Calculated properties

Calculations on Al2InScN4 in C2/m with LAK (remark: doubtful: it includes the strain energy of another functional's geometry) yield an enthalpy of formation of -1.06 eV per atom.
With r2SCAN meta-GGA, we obtain for Ta2WV2C5 in P3m1 an enthalpy of formation of -0.21 eV per atom.
Calculations on SnSiGe2 in Pm with DFT-LDA (remark: doubtful: it includes the strain energy of another functional's geometry) yield an enthalpy of formation of 0.08 eV per atom.
With PET-OMat-S (machine-learned potential), we obtain for Ru2GeSn in P4/mmm an enthalpy of formation of -0.11 eV per atom.
With r2SCAN+rVV10+SOC, we obtain for Pb4CaSe3S2 in Cm an enthalpy of formation of -0.94 eV per atom.
Calculations on HgPb4S5 in R-3m with r2SCAN meta-GGA yield an enthalpy of formation of -0.56 eV per atom.
Calculations on In4PAs3 in P3m1 with GGA-PBEsol yield an enthalpy of formation of -0.19 eV per atom.
Calculations on BaSr3Sb2O in I4mm with GGA-PBEsol yield an enthalpy of formation of -1.64 eV per atom.
Calculations on SrMg2InGe in I4mm with MS-B86bl (remark: doubtful: it includes the strain energy of another functional's geometry) yield an enthalpy of formation of -0.40 eV per atom.
Calculations on CuTi2ZrO in I4/mcm with GGA-PBEsol yield an enthalpy of formation of -1.21 eV per atom.
Calculations on ZnBaGe in P6_3/mmc with BEEF-vdW yield an enthalpy of formation of -0.53 eV per atom.
With SevenNet-0+D3(BJ) (machine-learned potential), we obtain for Sr5N2S2 in C2/m an enthalpy of formation of -1.32 eV per atom.
Calculations on NiIrCaP2 in I-4m2 with HSE06 hybrid DFT yield an enthalpy of formation of -0.85 eV per atom.
With rSCAN, we obtain for PbCaBa2Te4 in P2/m (remark: doubtful: it includes the strain energy of another functional's geometry) an enthalpy of formation of -1.62 eV per atom.
Calculations on Zn4PbS4Te in R3m with HSE06 hybrid DFT yield an enthalpy of formation of -0.70 eV per atom.
Calculations on CuAuNi2 in P4/mmm with GGA-PBEsol yield an enthalpy of formation of 0.06 eV per atom.
Calculations on GaInLu2N4 in Amm2 with mBEEF yield an enthalpy of formation of -0.91 eV per atom.
Calculations on Ti2ZrHf3N6 in P-6m2 with SCAN (remark: doubtful: it includes the strain energy of another functional's geometry) yield an enthalpy of formation of -1.82 eV per atom.
With DFT-LDA, we obtain for AlBN2 in P-4m2 (remark: doubtful: it includes the strain energy of another functional's geometry) an enthalpy of formation of -1.32 eV per atom.
With HSE06 hybrid DFT, we obtain for Zn3Ca2Sr in P4/mmm an enthalpy of formation of -0.16 eV per atom.
Calculations on B4N3P in Pm with RPA@r2SCAN yield an enthalpy of formation of -0.61 eV per atom.
With DFT-LDA, we obtain for LuFrO2 in P6_3/mmc an enthalpy of formation of -2.90 eV per atom.
With DFT-LDA, we obtain for AcLaLi4K2As4 in C2/m (remark: doubtful: it includes the strain energy of another functional's geometry) an enthalpy of formation of -0.93 eV per atom.
Calculations on Cu2VMoGe4 in P4mm with DFT-LDA (remark: doubtful: it includes the strain energy of another functional's geometry) yield an enthalpy of formation of -0.12 eV per atom.